HgCs2GeF6 (Fm-3m) | r²SCAN | volume 21.4 Å³/atom
YB3C3 (Pm-3n) | PBE | theoretical least direct gap 1.40 eV
MoGd2O6 (Ccce) | r²SCAN | largest atomic moment 6.85 μB | magnetisation 0.00 T | lead of parallel spins over the best other order -4 meV per magnetic atom
CrMn2TlO6 (Cm) | r²SCAN+rVV10 (remark: the magnetic order is undecided) | largest atomic moment 2.48 μB | magnetisation 0.25 T | lead of parallel spins over the best other order -17 meV per magnetic atom
CrMn2NaO6 (C2/c) | PBEsol (remark: the magnetic order is undecided) | net moment 0.00 μB/atom
cubic Laves phase cerium dialuminide | PBE | net moment 0.30 μB/atom
Au2AgI3 (Cmc21) | r²SCAN+rVV10 | bulk modulus 12 GPa
CrMn2Mg2LiO8 (Cm) | r²SCAN+U | volume 10.1 Å³/atom
Pt2PrCs (R-3m), start: r²SCAN | GW (G0W0 from r²SCAN) (remark: 4f levels left out) | theoretical band gap 0.68 eV
LiOH·H2O (Pm) | r²SCAN+rVV10 | density 1.57 g/cm³ | energy above competing phases 20 meV/atom | cohesive energy 3.76 eV/atom; vs lab value: LiOH(H2O) (monoclinic, C2/m): density 1510 kg/m³, or 1.51 g/cm³ (298 K)
KLaRu2O6 (R32) | r²SCAN | density 6.53 g/cm³ | cohesive energy 5.36 eV/atom | states at Fermi level 0.251 per eV per atom
MnRb2Br6 (Fm-3m) | r²SCAN+U | largest atomic moment 3.57 μB | magnetisation 0.00 T | lead of parallel spins over the best other order -5 meV per magnetic atom
NaCaBi (P63/mmc) | PBE | volume 30.5 Å³/atom
CuRh2Si (Fm-3m), compare: mixture | PBEsol against the same mixture | energy in PBEsol above the mixture of its competing phases 1 meV per atom
K2Mn4GeS3 (Amm2) | r²SCAN | largest atomic moment 3.87 μB | magnetisation 0.00 T | lead of parallel spins over the best other order -470 meV per magnetic atom
SnCoSc (I4/mmm) | r²SCAN | energy of formation -0.43 eV/atom